Calculated properties

At the G0W0@r2SCAN level, orthorhombic Ca1 Mg2 N6 Zr3 (Fddd) shows a computed smallest vertical QP gap minus fundamental QP gap (G₀W₀ without e–h interaction) of 0.00 eV. According to r2SCAN, tetragonal Nd1 O4 Ta1 (I-4) has a mass density of 7.64 g/cm^3 and a signed distance to the hull of all other phases (positive above) of 116 meV per atom. At the r2SCAN+rVV10 level, a neutral vacant Cu site in monoclinic Cu1 In1 Mg2 Se4 (Cm) shows a change in total supercell magnetisation on introducing a vacancy of 0.62 Bohr magnetons. According to r2SCAN, rhombohedral Ba1 O12 Ti6 (R-3) has a mean atomic volume of 12 Å^3/atom. According to r2SCAN, with faces that a learned potential relaxed and DFT didn't, rhombohedral Gd2 O3 (R-3m) has a formation energy of a 5 nm nanoparticle from MLIP-relaxed slabs (no DFT relaxation) of -3.495 eV/atom. According to r2SCAN, orthorhombic Hf1 N2 Te1 Th1 (Pmmm) has a heat of formation of -1.8 eV/atom. At the r2SCAN level, trigonal Li17 N17 Zr9 (P3m1) shows a rigidity modulus of 107 GPa and a Young modulus of 254 GPa. At the r2SCAN level, a (1-10) slab of triclinic Br4 Li2 Sr1 (P-1) shows a surface energy σ of 0.1 J/m2. At the r2SCAN, against HSE06's band edges level, a Li-on-Cd substitution in orthorhombic Al1 Cd2 Na1 O4 (Pmn21) shows an acceptor level above the VBM of 1.22 eV and an ionization energy of the deepest defect level, measured from the nearer band edge of 1.22 eV. According to HSE06, hexagonal O9 Si3 Te1 (P63/m) has a computed minimum direct band gap of 5.54 eV and a computed SOC-corrected band gap of 5.24 eV. At the r2SCAN level, orthorhombic Co15 Ge2 Si3 (Immm) shows a heat of formation of -0.1 eV/atom. According to the study of a defect (r2SCAN+rVV10, against HSE06's band edges), interstitial H in rhombohedral Al1 As1 Si2 Te6 (R3) has a defect formation enthalpy at mid-gap E_F under the growth conditions most favourable to the defect of 1.46 eV. At the r2SCAN level, trigonal Ba8 Hf3 O24 Ta4 (P-3m1) shows a rigidity modulus of 76 GPa and a Young modulus of 194 GPa. According to r2SCAN+rVV10, orthorhombic Pt1 Rb6 Te2 (Immm) has a mean atomic volume of 47 Å^3/atom. According to r2SCAN, Ir3ZnGa2 (P-3m1) has a heat of formation of -0.4 eV/atom. At the r2SCAN level, tetragonal Hg1 Mg3 O16 S4 (P-4m2) shows a magnetic moment of 0.0 μB/atom. According to r2SCAN, a (11-20) slab of hexagonal Ge1 Mo1 Sc1 (P-62m) has a surface energy σ of 1.8 J/m2. At the r2SCAN level, cubic C3 N1 V4 (Pm-3m) shows a magnetic moment of 0.0 μB/atom. According to HSE06, wurtzite-stannite Cu2HgSiS4 has a computed VBM–CBM gap of 1.7 eV. At the r2SCAN+rVV10 level, trigonal Hg1 I1 O6 Sc1 (P312) shows a mean atomic volume of 13 Å^3/atom. According to r2SCAN+U+rVV10, CuGeO3 (P2/m) has a heat of formation of -1.4 eV/atom. At the r2SCAN level, RhPdAuIn2 (Cmmm) shows a mass density of 12.34 g/cm^3, a signed distance to the hull of all other phases (positive above) of 64 meV per atom, an E_coh per atom of 3.94 eV/atom and a total density of states (TDOS) at E_F of 0.41 per eV per atom. At the r2SCAN+U+rVV10 level, monoclinic Cu1 O3 Zr1 (P21/c) shows a bulk modulus of 186 GPa. At the r2SCAN+D4 level, hexagonal Te3 Ti1 V2 (P6322) shows a magnetic moment of 0.0 μB/atom.